Computed values

ordered MgSe0.6S0.4 [P-1, no. 2], temperature: 300 | Boltzmann equation in PET-MAD, on a structure that the potential relaxed and DFT didn't | average κL at room temperature (MLIP, BTE) 2.94 W/m-K | MLIP-BTE lattice thermal conductivity κL in the best-conducting direction at room temperature 3.13 W/m-K | κL along the lowest-κ direction at room temperature (MLIP, BTE) 2.67 W/m-K | max/min LTC anisotropy at room temperature (MLIP-BTE) 1.17 | isotropic average of κl at room temperature in the absence of isotopic disorder (MLFF-based Boltzmann transport calculation) 2.96 W/m-K | average fractional linewidth Γ/ω at room temperature from the phonon BTE with an ML potential 3.16 %
CuIn5S8 [F-43m], temperature: 300 | Boltzmann equation in PET-MAD, on a structure that the potential relaxed and DFT didn't | average κL at room temperature (MLIP, BTE) 3.19 W/m-K | MLIP-BTE lattice thermal conductivity κL in the best-conducting direction at room temperature 3.19 W/m-K | κL along the lowest-κ direction at room temperature (MLIP, BTE) 3.19 W/m-K | max/min LTC anisotropy at room temperature (MLIP-BTE) 1.00 | isotropic average of κl at room temperature in the absence of isotopic disorder (MLFF-based Boltzmann transport calculation) 3.20 W/m-K | average fractional linewidth Γ/ω at room temperature from the phonon BTE with an ML potential 2.96 %
sodium fluoride (NaF) [P63/mmc, no. 194], temperature: 300 | Boltzmann equation in PET-MAD, on a structure that the potential relaxed and DFT didn't | average κL at room temperature (MLIP, BTE) 9.16 W/m-K | MLIP-BTE lattice thermal conductivity κL in the best-conducting direction at room temperature 9.44 W/m-K | κL along the lowest-κ direction at room temperature (MLIP, BTE) 8.58 W/m-K | max/min LTC anisotropy at room temperature (MLIP-BTE) 1.10 | isotropic average of κl at room temperature in the absence of isotopic disorder (MLFF-based Boltzmann transport calculation) 9.16 W/m-K | average fractional linewidth Γ/ω at room temperature from the phonon BTE with an ML potential 2.77 %; vs experiment: NaF (cubic, Fm-3m): thermal conductivity 22 W/(m K) (single crystal, 250 K)
KCdInTe3 (potassium cadmium indium telluride) [Cc, no. 9], temperature: 300 | Boltzmann equation in PET-MAD, on a structure that the potential relaxed and DFT didn't | average κL at room temperature (MLIP, BTE) 0.34 W/m-K | MLIP-BTE lattice thermal conductivity κL in the best-conducting direction at room temperature 0.42 W/m-K | κL along the lowest-κ direction at room temperature (MLIP, BTE) 0.18 W/m-K | max/min LTC anisotropy at room temperature (MLIP-BTE) 2.32 | isotropic average of κl at room temperature in the absence of isotopic disorder (MLFF-based Boltzmann transport calculation) 0.34 W/m-K | average fractional linewidth Γ/ω at room temperature from the phonon BTE with an ML potential 4.65 %
CsAgInAlTe4 [P31], temperature: 300 | Boltzmann equation in PET-MAD, on a structure that the potential relaxed and DFT didn't | average κL at room temperature (MLIP, BTE) 0.61 W/m-K | MLIP-BTE lattice thermal conductivity κL in the best-conducting direction at room temperature 0.62 W/m-K | κL along the lowest-κ direction at room temperature (MLIP, BTE) 0.60 W/m-K | max/min LTC anisotropy at room temperature (MLIP-BTE) 1.02 | isotropic average of κl at room temperature in the absence of isotopic disorder (MLFF-based Boltzmann transport calculation) 0.61 W/m-K | average fractional linewidth Γ/ω at room temperature from the phonon BTE with an ML potential 3.90 %
Na4InGa3Bi2Sb14 [Pm], temperature: 300 | Boltzmann equation in PET-MAD, on a structure that the potential relaxed and DFT didn't | average κL at room temperature (MLIP, BTE) 0.63 W/m-K | MLIP-BTE lattice thermal conductivity κL in the best-conducting direction at room temperature 1.19 W/m-K | κL along the lowest-κ direction at room temperature (MLIP, BTE) 0.31 W/m-K | max/min LTC anisotropy at room temperature (MLIP-BTE) 3.81 | isotropic average of κl at room temperature in the absence of isotopic disorder (MLFF-based Boltzmann transport calculation) 0.63 W/m-K | average fractional linewidth Γ/ω at room temperature from the phonon BTE with an ML potential 4.09 %
BeNb2O4 (beryllium niobium oxide) [P63/mmc, no. 194], temperature: 300 | Boltzmann equation in PET-MAD, on a structure that the potential relaxed and DFT didn't | average κL at room temperature (MLIP, BTE) 17.95 W/m-K | MLIP-BTE lattice thermal conductivity κL in the best-conducting direction at room temperature 20.19 W/m-K | κL along the lowest-κ direction at room temperature (MLIP, BTE) 13.47 W/m-K | max/min LTC anisotropy at room temperature (MLIP-BTE) 1.50 | isotropic average of κl at room temperature in the absence of isotopic disorder (MLFF-based Boltzmann transport calculation) 18.16 W/m-K | average fractional linewidth Γ/ω at room temperature from the phonon BTE with an ML potential 1.77 %
Ag2MgSiTe4 [I-42m], temperature: 300 | Boltzmann equation in PET-MAD, on a structure that the potential relaxed and DFT didn't | average κL at room temperature (MLIP, BTE) 1.81 W/m-K | MLIP-BTE lattice thermal conductivity κL in the best-conducting direction at room temperature 1.93 W/m-K | κL along the lowest-κ direction at room temperature (MLIP, BTE) 1.57 W/m-K | max/min LTC anisotropy at room temperature (MLIP-BTE) 1.22 | isotropic average of κl at room temperature in the absence of isotopic disorder (MLFF-based Boltzmann transport calculation) 1.84 W/m-K | average fractional linewidth Γ/ω at room temperature from the phonon BTE with an ML potential 2.41 %
PdGe2O6 [P-31m], temperature: 300 | Boltzmann equation in PET-MAD, on a structure that the potential relaxed and DFT didn't | average κL at room temperature (MLIP, BTE) 34.45 W/m-K | MLIP-BTE lattice thermal conductivity κL in the best-conducting direction at room temperature 35.14 W/m-K | κL along the lowest-κ direction at room temperature (MLIP, BTE) 34.11 W/m-K | max/min LTC anisotropy at room temperature (MLIP-BTE) 1.03 | isotropic average of κl at room temperature in the absence of isotopic disorder (MLFF-based Boltzmann transport calculation) 36.26 W/m-K | average fractional linewidth Γ/ω at room temperature from the phonon BTE with an ML potential 0.81 %
CaCuVO4(OH) [P212121, no. 19], temperature: 300 | Boltzmann equation in PET-OMat, on a structure that the potential relaxed and DFT didn't (remark: without scattering by spins) | average κL at room temperature (MLIP, BTE) 1.04 W/m-K | MLIP-BTE lattice thermal conductivity κL in the best-conducting direction at room temperature 1.24 W/m-K | κL along the lowest-κ direction at room temperature (MLIP, BTE) 0.75 W/m-K | max/min LTC anisotropy at room temperature (MLIP-BTE) 1.65 | isotropic average of κl at room temperature in the absence of isotopic disorder (MLFF-based Boltzmann transport calculation) 1.05 W/m-K | lattice thermal conductivity along the a axis at room temperature from the Boltzmann transport equation with a machine learning interatomic potential 1.13 W/m-K
NiPdO2 [Pmmm], temperature: 300 | Boltzmann equation in PET-MAD, on a structure that the potential relaxed and DFT didn't | average κL at room temperature (MLIP, BTE) 108.42 W/m-K | MLIP-BTE lattice thermal conductivity κL in the best-conducting direction at room temperature 127.72 W/m-K | κL along the lowest-κ direction at room temperature (MLIP, BTE) 98.68 W/m-K | max/min LTC anisotropy at room temperature (MLIP-BTE) 1.29 | isotropic average of κl at room temperature in the absence of isotopic disorder (MLFF-based Boltzmann transport calculation) 125.29 W/m-K | average fractional linewidth Γ/ω at room temperature from the phonon BTE with an ML potential 0.40 %
PbAl2Si2O8 [C2/c, no. 15], temperature: 300 | Boltzmann equation in PET-MAD, on a structure that the potential relaxed and DFT didn't | average κL at room temperature (MLIP, BTE) 1.26 W/m-K | MLIP-BTE lattice thermal conductivity κL in the best-conducting direction at room temperature 1.51 W/m-K | κL along the lowest-κ direction at room temperature (MLIP, BTE) 1.10 W/m-K | max/min LTC anisotropy at room temperature (MLIP-BTE) 1.38 | isotropic average of κl at room temperature in the absence of isotopic disorder (MLFF-based Boltzmann transport calculation) 1.26 W/m-K | average fractional linewidth Γ/ω at room temperature from the phonon BTE with an ML potential 4.89 %
tungsten sulfoselenide (WSeS) [P-6m2, no. 187], temperature: 300 | Boltzmann equation in PET-MAD, on a structure that the potential relaxed and DFT didn't | average κL at room temperature (MLIP, BTE) 60.28 W/m-K | isotropic average of κl at room temperature in the absence of isotopic disorder (MLFF-based Boltzmann transport calculation) 71.10 W/m-K | average fractional linewidth Γ/ω at room temperature from the phonon BTE with an ML potential 0.27 % | κC/(κP + κC) at room temperature (phonon BTE, ML potential) 0.04 % | fraction of the scattering of heat-carrying phonons arising from four-phonon (4ph) processes at room temperature in a Boltzmann transport calculation with a machine learning interatomic potential (MLIP) 6.0 % | cutoff MFP giving half of the total lattice thermal conductivity at room temperature by the BTE with a machine-learned force field 206.8 nm
CdInPS [R3m, no. 160], temperature: 300 | Boltzmann equation in PET-MAD, on a structure that the potential relaxed and DFT didn't | average κL at room temperature (MLIP, BTE) 16.97 W/m-K | MLIP-BTE lattice thermal conductivity κL in the best-conducting direction at room temperature 17.26 W/m-K | κL along the lowest-κ direction at room temperature (MLIP, BTE) 16.39 W/m-K | max/min LTC anisotropy at room temperature (MLIP-BTE) 1.05 | isotropic average of κl at room temperature in the absence of isotopic disorder (MLFF-based Boltzmann transport calculation) 17.49 W/m-K | average fractional linewidth Γ/ω at room temperature from the phonon BTE with an ML potential 0.74 %
LaMg2NbN4 [P3121], temperature: 300 | Boltzmann equation in PET-MAD, on a structure that the potential relaxed and DFT didn't | average κL at room temperature (MLIP, BTE) 2.42 W/m-K | MLIP-BTE lattice thermal conductivity κL in the best-conducting direction at room temperature 2.91 W/m-K | κL along the lowest-κ direction at room temperature (MLIP, BTE) 2.17 W/m-K | max/min LTC anisotropy at room temperature (MLIP-BTE) 1.34 | isotropic average of κl at room temperature in the absence of isotopic disorder (MLFF-based Boltzmann transport calculation) 2.45 W/m-K | average fractional linewidth Γ/ω at room temperature from the phonon BTE with an ML potential 2.45 %
YNb3O6 (yttrium niobium oxide) [P-62m, no. 189], temperature: 300 | Boltzmann equation in PET-MAD, on a structure that the potential relaxed and DFT didn't | average κL at room temperature (MLIP, BTE) 29.84 W/m-K | MLIP-BTE lattice thermal conductivity κL in the best-conducting direction at room temperature 36.36 W/m-K | κL along the lowest-κ direction at room temperature (MLIP, BTE) 16.81 W/m-K | max/min LTC anisotropy at room temperature (MLIP-BTE) 2.16 | isotropic average of κl at room temperature in the absence of isotopic disorder (MLFF-based Boltzmann transport calculation) 29.88 W/m-K | average fractional linewidth Γ/ω at room temperature from the phonon BTE with an ML potential 0.43 %
BaAlSiH [P3m1, no. 156], temperature: 300 | Boltzmann equation in PET-MAD, on a structure that the potential relaxed and DFT didn't | average κL at room temperature (MLIP, BTE) 10.12 W/m-K | MLIP-BTE lattice thermal conductivity κL in the best-conducting direction at room temperature 11.31 W/m-K | κL along the lowest-κ direction at room temperature (MLIP, BTE) 7.74 W/m-K | max/min LTC anisotropy at room temperature (MLIP-BTE) 1.46 | isotropic average of κl at room temperature in the absence of isotopic disorder (MLFF-based Boltzmann transport calculation) 10.25 W/m-K | average fractional linewidth Γ/ω at room temperature from the phonon BTE with an ML potential 1.05 %
CuPdO2 [Pmmm], temperature: 300 | Boltzmann equation in PET-MAD, on a structure that the potential relaxed and DFT didn't | average κL at room temperature (MLIP, BTE) 41.61 W/m-K | MLIP-BTE lattice thermal conductivity κL in the best-conducting direction at room temperature 58.35 W/m-K | κL along the lowest-κ direction at room temperature (MLIP, BTE) 31.72 W/m-K | max/min LTC anisotropy at room temperature (MLIP-BTE) 1.84 | isotropic average of κl at room temperature in the absence of isotopic disorder (MLFF-based Boltzmann transport calculation) 44.25 W/m-K | average fractional linewidth Γ/ω at room temperature from the phonon BTE with an ML potential 0.85 %
Mg5Ni8O13 (magnesium nickel oxide) [P3, no. 143], temperature: 300 | Boltzmann equation in PET-OMat, on a structure that the potential relaxed and DFT didn't (remark: without scattering by spins) | average κL at room temperature (MLIP, BTE) 10.22 W/m-K | MLIP-BTE lattice thermal conductivity κL in the best-conducting direction at room temperature 12.88 W/m-K | κL along the lowest-κ direction at room temperature (MLIP, BTE) 8.89 W/m-K | max/min LTC anisotropy at room temperature (MLIP-BTE) 1.45 | isotropic average of κl at room temperature in the absence of isotopic disorder (MLFF-based Boltzmann transport calculation) 10.31 W/m-K | lattice thermal conductivity along the a axis at room temperature from the Boltzmann transport equation with a machine learning interatomic potential 8.89 W/m-K
CaMg2P2 (calcium magnesium phosphide) [P-3m1, no. 164], temperature: 300 | Boltzmann equation in PET-MAD, on a structure that the potential relaxed and DFT didn't | average κL at room temperature (MLIP, BTE) 8.04 W/m-K | MLIP-BTE lattice thermal conductivity κL in the best-conducting direction at room temperature 8.56 W/m-K | κL along the lowest-κ direction at room temperature (MLIP, BTE) 7.01 W/m-K | max/min LTC anisotropy at room temperature (MLIP-BTE) 1.22 | isotropic average of κl at room temperature in the absence of isotopic disorder (MLFF-based Boltzmann transport calculation) 8.24 W/m-K | average fractional linewidth Γ/ω at room temperature from the phonon BTE with an ML potential 1.15 %
CdCoCr4O8 [F-43m], temperature: 300 | Boltzmann equation in PET-OMat, on a structure that the potential relaxed and DFT didn't | average κL at room temperature (MLIP, BTE) 16.24 W/m-K | MLIP-BTE lattice thermal conductivity κL in the best-conducting direction at room temperature 16.24 W/m-K | κL along the lowest-κ direction at room temperature (MLIP, BTE) 16.24 W/m-K | max/min LTC anisotropy at room temperature (MLIP-BTE) 1.00 | isotropic average of κl at room temperature in the absence of isotopic disorder (MLFF-based Boltzmann transport calculation) 16.60 W/m-K | average fractional linewidth Γ/ω at room temperature from the phonon BTE with an ML potential 0.70 %
TlCuO [P21/c], temperature: 300 | Boltzmann equation in PET-MAD, on a structure that the potential relaxed and DFT didn't | average κL at room temperature (MLIP, BTE) 0.44 W/m-K | MLIP-BTE lattice thermal conductivity κL in the best-conducting direction at room temperature 0.48 W/m-K | κL along the lowest-κ direction at room temperature (MLIP, BTE) 0.41 W/m-K | max/min LTC anisotropy at room temperature (MLIP-BTE) 1.17 | isotropic average of κl at room temperature in the absence of isotopic disorder (MLFF-based Boltzmann transport calculation) 0.44 W/m-K | average fractional linewidth Γ/ω at room temperature from the phonon BTE with an ML potential 5.11 %
Pd2PtS3 (palladium platinum sulfide) [Cccm, no. 66], temperature: 300 | Boltzmann equation in PET-MAD, on a structure that the potential relaxed and DFT didn't | average κL at room temperature (MLIP, BTE) 26.33 W/m-K | MLIP-BTE lattice thermal conductivity κL in the best-conducting direction at room temperature 31.03 W/m-K | κL along the lowest-κ direction at room temperature (MLIP, BTE) 23.36 W/m-K | max/min LTC anisotropy at room temperature (MLIP-BTE) 1.33 | isotropic average of κl at room temperature in the absence of isotopic disorder (MLFF-based Boltzmann transport calculation) 27.76 W/m-K | average fractional linewidth Γ/ω at room temperature from the phonon BTE with an ML potential 0.39 %
BaBe2P2 (barium beryllium phosphide) [P-3m1, no. 164], temperature: 300, grain: 50 | Boltzmann equation in PET-MAD, on a structure that the potential relaxed and DFT didn't | average κL at room temperature (MLIP, BTE) 10.71 W/m-K | MLIP-BTE lattice thermal conductivity κL in the best-conducting direction at room temperature 11.36 W/m-K | κL along the lowest-κ direction at room temperature (MLIP, BTE) 9.39 W/m-K | max/min LTC anisotropy at room temperature (MLIP-BTE) 1.21 | isotropic average of κl at room temperature in the absence of isotopic disorder (MLFF-based Boltzmann transport calculation) 10.77 W/m-K | average fractional linewidth Γ/ω at room temperature from the phonon BTE with an ML potential 1.34 %
BeSnP2 [I-42d], temperature: 300 | Boltzmann equation in PET-MAD, on a structure that the potential relaxed and DFT didn't | average κL at room temperature (MLIP, BTE) 32.82 W/m-K | MLIP-BTE lattice thermal conductivity κL in the best-conducting direction at room temperature 33.88 W/m-K | κL along the lowest-κ direction at room temperature (MLIP, BTE) 30.70 W/m-K | max/min LTC anisotropy at room temperature (MLIP-BTE) 1.10 | isotropic average of κl at room temperature in the absence of isotopic disorder (MLFF-based Boltzmann transport calculation) 38.12 W/m-K | average fractional linewidth Γ/ω at room temperature from the phonon BTE with an ML potential 0.31 %
Sr3Ir2O8 (strontium iridium oxide) [P-62c, no. 190], temperature: 300 | Boltzmann equation in PET-OMat, on a structure that the potential relaxed and DFT didn't (remark: without scattering by spins) | average κL at room temperature (MLIP, BTE) 3.91 W/m-K | isotropic average of κl at room temperature in the absence of isotopic disorder (MLFF-based Boltzmann transport calculation) 4.05 W/m-K
Na2MgNbS2F3 [P-6m2, no. 187], temperature: 300 | Boltzmann equation in PET-MAD, on a structure that the potential relaxed and DFT didn't | average κL at room temperature (MLIP, BTE) 6.09 W/m-K | MLIP-BTE lattice thermal conductivity κL in the best-conducting direction at room temperature 7.73 W/m-K | κL along the lowest-κ direction at room temperature (MLIP, BTE) 2.81 W/m-K | max/min LTC anisotropy at room temperature (MLIP-BTE) 2.75 | isotropic average of κl at room temperature in the absence of isotopic disorder (MLFF-based Boltzmann transport calculation) 6.11 W/m-K | average fractional linewidth Γ/ω at room temperature from the phonon BTE with an ML potential 2.16 %
LaAsS [Pnma, no. 62], temperature: 300 | Boltzmann equation in PET-MAD, on a structure that the potential relaxed and DFT didn't | average κL at room temperature (MLIP, BTE) 3.66 W/m-K | MLIP-BTE lattice thermal conductivity κL in the best-conducting direction at room temperature 4.58 W/m-K | κL along the lowest-κ direction at room temperature (MLIP, BTE) 2.35 W/m-K | max/min LTC anisotropy at room temperature (MLIP-BTE) 1.95 | isotropic average of κl at room temperature in the absence of isotopic disorder (MLFF-based Boltzmann transport calculation) 3.69 W/m-K | average fractional linewidth Γ/ω at room temperature from the phonon BTE with an ML potential 1.01 %
Cu13Mg3Co7Pt3O26 [R3, no. 146], temperature: 300, grain: 50 | Boltzmann equation in PET-MAD, on a structure that the potential relaxed and DFT didn't | average κL at room temperature (MLIP, BTE) 22.46 W/m-K | MLIP-BTE lattice thermal conductivity κL in the best-conducting direction at room temperature 27.52 W/m-K | κL along the lowest-κ direction at room temperature (MLIP, BTE) 19.93 W/m-K | max/min LTC anisotropy at room temperature (MLIP-BTE) 1.38 | isotropic average of κl at room temperature in the absence of isotopic disorder (MLFF-based Boltzmann transport calculation) 22.93 W/m-K | average fractional linewidth Γ/ω at room temperature from the phonon BTE with an ML potential 0.83 %
RbCuSiTe3 [P213, no. 198], temperature: 300 | Boltzmann equation in PET-MAD, on a structure that the potential relaxed and DFT didn't | average κL at room temperature (MLIP, BTE) 0.20 W/m-K | MLIP-BTE lattice thermal conductivity κL in the best-conducting direction at room temperature 0.20 W/m-K | κL along the lowest-κ direction at room temperature (MLIP, BTE) 0.20 W/m-K | max/min LTC anisotropy at room temperature (MLIP-BTE) 1.00 | isotropic average of κl at room temperature in the absence of isotopic disorder (MLFF-based Boltzmann transport calculation) 0.20 W/m-K | average fractional linewidth Γ/ω at room temperature from the phonon BTE with an ML potential 5.98 %
Ca4HgO5 (calcium mercury oxide) [R-3m, no. 166], temperature: 300 | Boltzmann equation in PET-MAD, on a structure that the potential relaxed and DFT didn't | average κL at room temperature (MLIP, BTE) 8.04 W/m-K | MLIP-BTE lattice thermal conductivity κL in the best-conducting direction at room temperature 9.92 W/m-K | κL along the lowest-κ direction at room temperature (MLIP, BTE) 4.30 W/m-K | max/min LTC anisotropy at room temperature (MLIP-BTE) 2.31 | isotropic average of κl at room temperature in the absence of isotopic disorder (MLFF-based Boltzmann transport calculation) 8.19 W/m-K | average fractional linewidth Γ/ω at room temperature from the phonon BTE with an ML potential 2.01 %
LaCdPO [R-3m], temperature: 300 | Boltzmann equation in PET-MAD, on a structure that the potential relaxed and DFT didn't | average κL at room temperature (MLIP, BTE) 4.20 W/m-K | MLIP-BTE lattice thermal conductivity κL in the best-conducting direction at room temperature 4.85 W/m-K | κL along the lowest-κ direction at room temperature (MLIP, BTE) 2.92 W/m-K | max/min LTC anisotropy at room temperature (MLIP-BTE) 1.66 | isotropic average of κl at room temperature in the absence of isotopic disorder (MLFF-based Boltzmann transport calculation) 4.25 W/m-K | average fractional linewidth Γ/ω at room temperature from the phonon BTE with an ML potential 2.65 %